First-principles data

InSe3 in P1, two-dimensional crystal, 2 layers; rVV10 (remark: doubtful); ionization energy 4.9 eV
BiAlO3 (001) in Pcca, 14.7 Å film; DFT (PBEsol); ionization energy 5.9 eV
Bi5SbS3Te6, neutral S vacancy (site 2 of 3) in a sheet, 30-atom cell; DFT (r2SCAN) (remark: doubtful: the cells may differ in a second way, such as a distortion that only some of them made, so their differences needn't come from the stated change); ionization energy 5.1 eV
MgSiPAs in Cc, (010) surface, 12.4 Å film; DFT (LDA); ionization energy 5.4 eV
BaCu2P4 (010) in Fddd, 5.0 Å film; DFT (r2SCAN); ionization energy 3.7 eV
PbCdBr2I2 in C2/m, two-dimensional crystal, 4 layers; N12; ionization energy 6.2 eV
Al2BAs3 (010) in Imm2, 5.7 Å film; DFT (LDA); ionization energy 4.7 eV
RbSb in P21/c, (010) surface, 7.2 Å film; DFT (PBEsol); ionization energy 2.9 eV